Simulation summary

perovskite SrHfO3 with 1 Mg for Hf and 2 La for Sr in 8 formula units, lowest arrangement found, stress-free, space group P1 by r²SCAN+rVV10 (remark: not checked against measurements) -> effective coordination number of La 7.5, largest displacement of La from its ideal site 0.33 Å, mean bond length of Hf 2.076 Å, shortest bond of Hf 2.015 Å, effective coordination number of Hf 6, largest displacement of Hf from its ideal site 0.03 Å
monoclinic P21/c ZrO2 with 18.8% cation-site La doping and 4.69% of O sites vacant for charge compensation, stress-free, Zr26La6O61 SQS supercell, one configuration by r²SCAN+rVV10 -> effective coordination number of La 6.6, mean bond length of La 2.404 Å, effective coordination number of Zr 6.3, mean bond length of Zr 2.135 Å, effective coordination number of O 3.2, mean bond length of O 2.158 Å
tetragonal (P42/nmc) phase of ZrO2 doped with La on 6.25% of cation sites, with 1.56% of the O sites vacant for charge compensation, 0% biaxial strain relative to the polar phase's (001) plane, lowest-energy orientation for this phase, one Zr30La2O63 SQS cell by r²SCAN+rVV10 -> effective coordination number of La 7.1, mean bond length of La 2.419 Å, effective coordination number of Zr 6.3, mean bond length of Zr 2.143 Å, effective coordination number of O 3.2, mean bond length of O 2.152 Å
La,Ce-codoped m-HfO2 (P21/c), 12.5% La and 6.25% Ce per cation site, compensating V_O on 3.12% of O sites, stress-free, Hf26La4Ce2O62 SQS supercell, one configuration by r²SCAN+rVV10 -> effective coordination number of La 6.5, mean bond length of La 2.397 Å, effective coordination number of Hf 6.4, mean bond length of Hf 2.123 Å, effective coordination number of Ce 6.6, mean bond length of Ce 2.274 Å
(La,Nb)-codoped HfO2 in the non-polar Pbcn phase, with La on 6.25% and Nb on 6.25% of cation sites, stress-free, Hf28La2Nb2O64 SQS supercell, one configuration by r²SCAN+rVV10 -> effective coordination number of La 6.3, mean bond length of La 2.375 Å, effective coordination number of Hf 5.8, mean bond length of Hf 2.083 Å, effective coordination number of Nb 5.4, mean bond length of Nb 1.982 Å
antipolar Pbca phase of HfO2 with 6.25% of the cations replaced by La, another 3.12% by Ce and 1.56% of the O atoms removed for charge compensation, stress-free, Hf29La2CeO63 SQS supercell, one configuration by r²SCAN+rVV10 -> effective coordination number of La 6.6, mean bond length of La 2.388 Å, effective coordination number of Hf 6.7, mean bond length of Hf 2.133 Å, effective coordination number of Ce 6.7, mean bond length of Ce 2.271 Å
P21/c monoclinic phase of HfO2 with La dopants on 6.25% of cation sites and Ta co-dopants on 6.25%, +2% biaxial strain relative to the polar phase's (001) plane, lowest-energy orientation for this phase, one Hf28La2Ta2O64 SQS cell by r²SCAN+rVV10 -> effective coordination number of La 6.6, mean bond length of La 2.349 Å, effective coordination number of Hf 6.6, mean bond length of Hf 2.125 Å, effective coordination number of Ta 6.3, mean bond length of Ta 2.035 Å
tetragonal (P42/nmc) HfO2 with La on 9.38% of the cation sites and P on 9.38% of the cation sites, stress-free, one quasi-random Hf26La3P3O64 cell by r²SCAN+rVV10 (remark: the tetragonal cell is distorted, and is tetragonal only on average) -> effective coordination number of La 7.4, mean bond length of La 2.418 Å, effective coordination number of Hf 6.1, mean bond length of Hf 2.113 Å, effective coordination number of P 4.0, mean bond length of P 1.561 Å
tetragonal (P42/nmc) ZrO2 with La on 6.25% of the cation sites and Ta on 6.25% of the cation sites, stress-free, one quasi-random Zr28La2Ta2O64 cell by r²SCAN+rVV10 -> effective coordination number of La 7.8, mean bond length of La 2.413 Å, effective coordination number of Zr 6.6, mean bond length of Zr 2.152 Å, effective coordination number of Ta 4.8, mean bond length of Ta 1.950 Å
orthorhombic HfO2 (Pbcn, nonpolar) doped with 3.12 cation% La and 1.56 anion% F, stress-free, Hf31LaO63F SQS supercell, one configuration by r²SCAN+rVV10 -> effective coordination number of La 5.9, mean bond length of La 2.344 Å, effective coordination number of Hf 5.8, mean bond length of Hf 2.082 Å, effective coordination number of O 2.9, mean bond length of O 2.083 Å
tetragonal (P42/nmc) Hf0.5Zr0.5O2 with La on 6.25% of the cation sites and compensating vacancies on 1.56% of the O sites, clamped to the polar phase's (111) plane at +3% biaxial strain, in its own lowest orientation, one quasi-random Hf15Zr15La2O63 cell by r²SCAN+rVV10 (remark: the tetragonal cell is distorted, and is tetragonal only on average) -> effective coordination number of La 7.0, mean bond length of La 2.431 Å, effective coordination number of Hf 6.4, mean bond length of Hf 2.132 Å, effective coordination number of Zr 6.5, mean bond length of Zr 2.159 Å
La/Ta co-doped tetragonal HfO2 (P42/nmc) with 3.12% La and 3.12% Ta on the cation sites, stress-free, Hf30LaTaO64 SQS supercell, one configuration by r²SCAN+rVV10 (remark: the tetragonal cell is distorted, and is tetragonal only on average) -> effective coordination number of La 7.8, mean bond length of La 2.403 Å, effective coordination number of Hf 6.5, mean bond length of Hf 2.132 Å, effective coordination number of Ta 5.7, mean bond length of Ta 1.996 Å
monoclinic Hf0.5Zr0.5O2 of space group P21/c doped with La at a 6.25% cation-site fraction and F at a 3.12% anion-site fraction, stress-free, Hf15Zr15La2O62F2 SQS supercell, one configuration by r²SCAN+rVV10 -> effective coordination number of La 6.7, mean bond length of La 2.352 Å, effective coordination number of Hf 6.6, mean bond length of Hf 2.129 Å, effective coordination number of Zr 6.7, mean bond length of Zr 2.144 Å
perovskite SrTiO3 with 1 La for Sr and 1 Al for Ti in 4 formula units, lowest arrangement found, (001) film at -2% biaxial strain, space group P2 by r²SCAN+rVV10 (remark: not checked against measurements; for one orientation of the dopants) -> effective coordination number of La 10.8, largest displacement of La from its ideal site 0.09 Å, mean bond length of Ti 1.939 Å, shortest bond of Ti 1.917 Å, effective coordination number of Ti 6, largest displacement of Ti from its ideal site 0.04 Å
La,Ce-codoped m-ZrO2 (P21/c), 12.5% La and 6.25% Ce per cation site, compensating V_O on 3.12% of O sites, stress-free, Zr26La4Ce2O62 SQS supercell, one configuration by r²SCAN+rVV10 -> effective coordination number of La 6.7, mean bond length of La 2.401 Å, effective coordination number of Zr 6.4, mean bond length of Zr 2.141 Å, effective coordination number of Ce 6.6, mean bond length of Ce 2.275 Å
polar orthorhombic (Pca21) Hf0.5Zr0.5O2 with La on 6.25% of the cation sites, Ge on 3.12% of the cation sites and compensating vacancies on 1.56% of the O sites, stress-free, one quasi-random Zr15Hf14La2GeO63 cell by r²SCAN+rVV10 -> effective coordination number of La 6.9, mean bond length of La 2.391 Å, effective coordination number of Hf 6.5, mean bond length of Hf 2.127 Å, effective coordination number of Zr 6.6, mean bond length of Zr 2.145 Å
polar orthorhombic Pca2_1 phase of ZrO2 with 12.5% of its cations replaced by La clustered on neighbouring sites and 3.12% of its O sites vacant for charge compensation, no external stress, supercell composition Zr28La4O62 by r²SCAN+rVV10 (remark: the polar phase is strongly distorted) -> effective coordination number of La 6.8, mean bond length of La 2.405 Å, effective coordination number of Zr 6.4, mean bond length of Zr 2.141 Å, effective coordination number of O 3.2, mean bond length of O 2.156 Å
monoclinic HfO2 of space group P21/c doped with La at a 12.5% cation-site fraction and F at a 6.25% anion-site fraction, stress-free, Hf28La4O60F4 SQS supercell, one configuration by r²SCAN+rVV10 -> effective coordination number of La 6.8, mean bond length of La 2.377 Å, effective coordination number of Hf 6.6, mean bond length of Hf 2.129 Å, effective coordination number of O 3.3, mean bond length of O 2.141 Å
SrTiO3 in the perovskite structure with 1 La and 1 Al substituting for Sr and Ti, respectively, per 8 f.u., SG P1, 1 SQS cell, unstressed by r²SCAN+rVV10 (remark: not checked against measurements) -> effective coordination number of La 11.0, largest displacement of La from its ideal site 0.11 Å, mean bond length of Ti 1.949 Å, shortest bond of Ti 1.923 Å, effective coordination number of Ti 6, largest displacement of Ti from its ideal site 0.03 Å
rutile TiO2 with 2 La for Ti and 1 O vacancy in 8 formula units, lowest arrangement found, (001) film at 0% biaxial strain, space group P1 by r²SCAN+rVV10 (remark: not checked against measurements; the rutile cell is partly reconstructed) -> effective coordination number of La 5.9, largest displacement of La from its ideal site 0.79 Å, largest displacement of O from its ideal site 0.77 Å
La,Ga-codoped m-ZrO2 (P21/c), 3.12% La and 3.12% Ga per cation site, compensating V_O on 1.56% of O sites, stress-free, Zr30LaGaO63 SQS supercell, one configuration by r²SCAN+rVV10 -> effective coordination number of La 5.9, mean bond length of La 2.368 Å, effective coordination number of Zr 6.6, mean bond length of Zr 2.138 Å, effective coordination number of Ga 5.7, mean bond length of Ga 2.026 Å
polar Pca2₁ phase of ZrO2 with 6.25 cat.% La and 6.25 cat.% Nb, (001) epitaxial film, -2% biaxial strain, alloy modeled by one Zr28La2Nb2O64 SQS by r²SCAN+rVV10 -> effective coordination number of La 6.8, mean bond length of La 2.357 Å, effective coordination number of Zr 6.7, mean bond length of Zr 2.133 Å, effective coordination number of Nb 6.5, mean bond length of Nb 2.034 Å
La,Si-codoped m-Hf0.5Zr0.5O2 (P21/c), 6.25% La and 3.12% Si per cation site, compensating V_O on 1.56% of O sites, stress-free, Zr15Hf14La2SiO63 SQS supercell, one configuration by r²SCAN+rVV10 -> effective coordination number of La 6.4, mean bond length of La 2.369 Å, effective coordination number of Hf 6.4, mean bond length of Hf 2.116 Å, effective coordination number of Zr 6.5, mean bond length of Zr 2.137 Å
t-phase (P42/nmc) ZrO2 with La and Ti dopants on 6.25% and 3.12% of the cation sites and compensating vacancies on 1.56% of the O sublattice, stress-free, Zr29La2TiO63 SQS supercell, one configuration by r²SCAN+rVV10 -> effective coordination number of La 7.8, mean bond length of La 2.430 Å, effective coordination number of Zr 6.6, mean bond length of Zr 2.152 Å, effective coordination number of Ti 4.3, mean bond length of Ti 1.881 Å
polar orthorhombic (Pca2_1) ZrO2, La on 6.25% of cation sites, Al on 6.25% of cation sites, compensating O vacancies on 3.12% of O sites, stress-free, Zr28La2Al2O62 SQS supercell, one configuration by r²SCAN+rVV10 (remark: the polar phase is strongly distorted) -> effective coordination number of La 7.0, mean bond length of La 2.406 Å, effective coordination number of Zr 6.4, mean bond length of Zr 2.137 Å, effective coordination number of Al 4.7, mean bond length of Al 1.868 Å
La/W co-doped tetragonal Hf0.5Zr0.5O2 (P42/nmc) with 12.5% La and 6.25% W on the cation sites, stress-free, Hf13Zr13La4W2O64 SQS supercell, one configuration by r²SCAN+rVV10 (remark: the tetragonal cell is distorted, and is tetragonal only on average) -> effective coordination number of La 7.6, mean bond length of La 2.431 Å, effective coordination number of Hf 6.0, mean bond length of Hf 2.102 Å, effective coordination number of Zr 6.6, mean bond length of Zr 2.157 Å
SrTiO3 in the perovskite structure with 1 La and 1 Al substituting for Sr and Ti, respectively, per 4 f.u., lowest-energy configuration found, (110) film coherently strained to SrRuO3, space group P1 by r²SCAN+rVV10 (remark: not checked against measurements; for one orientation of the dopants; its symmetry isn't settled) -> effective coordination number of La 11.0, largest displacement of La from its ideal site 0.09 Å, mean bond length of Ti 1.956 Å, shortest bond of Ti 1.928 Å, effective coordination number of Ti 6, largest displacement of Ti from its ideal site 0.03 Å
P21/c monoclinic phase of Hf0.5Zr0.5O2 with La dopants on 3.12% of cation sites and Ta co-dopants on 3.12%, stress-free, Hf15Zr15LaTaO64 SQS supercell, one configuration by r²SCAN+rVV10 -> effective coordination number of La 6.7, mean bond length of La 2.350 Å, effective coordination number of Hf 6.7, mean bond length of Hf 2.130 Å, effective coordination number of Zr 6.7, mean bond length of Zr 2.142 Å
La,Ti-codoped m-HfO2 (P21/c), 12.5% La and 6.25% Ti per cation site, compensating V_O on 3.12% of O sites, stress-free, Hf26La4Ti2O62 SQS supercell, one configuration by r²SCAN+rVV10 -> effective coordination number of La 6.3, mean bond length of La 2.386 Å, effective coordination number of Hf 6.5, mean bond length of Hf 2.123 Å, effective coordination number of Ti 5.3, mean bond length of Ti 1.967 Å
polar orthorhombic (Pca2_1) HfO2, La on 6.25% of cation sites, Si on 3.12% of cation sites, compensating O vacancies on 1.56% of O sites, stress-free, Hf29La2SiO63 SQS supercell, one configuration by r²SCAN+rVV10 (remark: a more distorted form of the stress-free polar phase is lower) -> effective coordination number of La 6.8, mean bond length of La 2.383 Å, effective coordination number of Hf 6.6, mean bond length of Hf 2.127 Å, effective coordination number of Si 4.8, mean bond length of Si 1.752 Å
antipolar orthorhombic (Pbca) HfO2 with La on 6.25% of the cation sites and compensating vacancies on 1.56% of the O sites, with the dopants filling adjacent cation planes in turn, normal to the polar phase's c axis, no external stress, supercell composition Hf30La2O63 by r²SCAN+rVV10 -> effective coordination number of La 6.0, mean bond length of La 2.357 Å, effective coordination number of Hf 6.8, mean bond length of Hf 2.135 Å, effective coordination number of O 3.4, mean bond length of O 2.139 Å
t-phase (P42/nmc) Hf0.5Zr0.5O2 with La and Y dopants on 6.25% and 6.25% of the cation sites and compensating vacancies on 3.12% of the O sublattice, stress-free, Hf14Zr14La2Y2O62 SQS supercell, one configuration by r²SCAN+rVV10 -> effective coordination number of La 7.9, mean bond length of La 2.425 Å, effective coordination number of Hf 6.5, mean bond length of Hf 2.137 Å, effective coordination number of Zr 6.9, mean bond length of Zr 2.162 Å